Simulation summary

formula & symmetry & system & theory & remark & result \\
\hline
alpha-CaF$_2$ & - & oxygen atom occupying a fluorine lattice site paired with a vacancy on the fluorine sublattice, in its lowest form at each charge & DD-r2SCAN & not checked against measurements & trace of the relaxation volume tensor for q = -1, E$_F$ at the VBM 6.1 Å3; trace of the relaxation volume tensor for q = -1, E$_F$ at the CBM -5.2 Å3 \\
4H-SiC & P63mc & Mg on Si's site next to interstitial H, in its lowest form at each charge & DD-r2SCAN & not checked against measurements & trace of the relaxation volume tensor for q = +1, E$_F$ at the VBM 9.1 Å3; trace of the relaxation volume tensor for q = +1, E$_F$ at the CBM 9.6 Å3; sensitivity of the defect formation energy to biaxial tensile strain in the (001) plane, charge state +1, electron chemical potential at the VBM -300 meV/%; dE_f/dε for uniaxial stress ∥ [100] (ε > 0 in tension, q = +1, E$_F$ = E$_{VBM}$, min. over orientations) -122 meV/%; maximum strain derivative of the defect formation energy over orientations, uniaxial tension along [100], charge state +1, Fermi level at the VBM -114 meV/% \\
fcc Ni & - & gold-vacancy complex, in the lowest form on its migration path & DFT-PBEsol & the same calculation in RPBE missed its lab check & relaxation volume 3.1 Å3 \\
α-quartz SiO2 & P3221 & Zr on Si's site next to interstitial F, in its lowest form at each charge & DFT (r2SCAN) & not checked against measurements & relaxation volume in charge state 0 29.6 Å3 \\
baddeleyite (ZrO$_2$) & - & nitrogen atom occupying an oxygen lattice site paired with a niobium atom occupying a zirconium lattice site, in its lowest form at each charge & hybrid DFT (HSE06) & not checked against measurements & relaxation volume in charge state 0 -2.9 Å3; biaxial strain coefficient of the formation energy, (001) plane, tensile strain positive, charge state q = 0 70 meV/%; strain derivative of the defect formation energy under uniaxial tension along [100], charge state 0 20 meV/% \\
monoclinic HfO$_2$ & - & indium atom occupying a hafnium lattice site paired with a nitrogen atom occupying an oxygen lattice site, in its lowest form at each charge & DD-r2SCAN & not checked against measurements & trace of the relaxation volume tensor for q = +3, E$_F$ at the VBM 9.2 Å3; trace of the relaxation volume tensor for q = +3, E$_F$ at the CBM 13.0 Å3 \\
CuAu-I ordered In$_{0.5}$Ga$_{0.5}$As & - & platinum atom occupying a gallium lattice site, an ordered alloy, in its lowest form at each charge & DFT (r2SCAN) & not checked against measurements & relaxation volume in charge state 0 -2.4 Å3; biaxial strain coefficient of the formation energy, (001) plane, tensile strain positive, charge state q = 0 -82 meV/%; min ∂E$_{form}$/∂ε for uniaxial stress along tetragonal [100], tension positive, minimum taken over orientations, charge state q = 0 -73 meV/%; max. dE_f/dε over orientations (uniaxial stress ∥ [100], tetragonal cell, tensile ε > 0, q = 0) -7 meV/% \\
wurtzite AlN & - & lithium atom occupying an aluminum lattice site paired with a sulfur atom occupying a nitrogen lattice site, in its lowest form at each charge & hybrid DFT (HSE06) & not checked against measurements & trace of the relaxation volume tensor for q = -1, E$_F$ at the VBM 12.8 Å3; trace of the relaxation volume tensor for q = -1, E$_F$ at the CBM 5.8 Å3; sensitivity of the defect formation energy to biaxial tensile strain in the (001) plane, charge state -1, electron chemical potential at the VBM -363 meV/%; dE_f/dε for uniaxial stress ∥ [100] (ε > 0 in tension, q = -1, E$_F$ = E$_{VBM}$, min. over orientations) -135 meV/%; maximum strain derivative of the defect formation energy over orientations, uniaxial tension along [100], charge state -1, Fermi level at the VBM -126 meV/% \\
diamond cubic Si & Fd-3m & Zn on Si's site next to interstitial Co, in its lowest form at each charge & hybrid DFT (HSE06) & - & trace of the relaxation volume tensor for q = -1, E$_F$ at the VBM 5.1 Å3; trace of the relaxation volume tensor for q = -1, E$_F$ at the CBM 7.9 Å3; sensitivity of the defect formation energy to biaxial tensile strain in the (001) plane, charge state -1, electron chemical potential at the VBM -39 meV/%; dE_f/dε for uniaxial stress ∥ [110] (ε > 0 in tension, q = -1, E$_F$ = E$_{VBM}$, min. over orientations) -27 meV/%; maximum strain derivative of the defect formation energy over orientations, uniaxial tension along [110], charge state -1, Fermi level at the VBM -10 meV/% \\
RuO2 & P42/mnm & interstitial He, most stable site, He next to 6 O and 2 Ru & DFT (r2SCAN) & run without spin, though r2SCAN would give the crystal moments; rough, from a coarse k-mesh & relaxation volume 2.2 Å3 \\
rock-salt TaC & Fm-3m & interstitial F, in the lowest form on its migration path & DFT-PBEsol & not checked against measurements & relaxation volume 12.5 Å3 \\
beta-Ga2O3 & C2/m & Fe on Ga's site next to Mg on Ga's site, in its lowest form at each charge & DD-r2SCAN & not checked against measurements & trace of the relaxation volume tensor for q = -1, E$_F$ at the VBM 5.0 Å3; trace of the relaxation volume tensor for q = -1, E$_F$ at the CBM -2.2 Å3 \\
Ti$_5$Si$_3$ & P6$_3$/mcm, no. 193 & interstitial helium diffusion, at the highest saddle for diffusion in three dimensions, He next to 1 Ti and 2 Si & DFT (r2SCAN) & rough, from a coarse k-mesh & relaxation volume 8.1 Å3 \\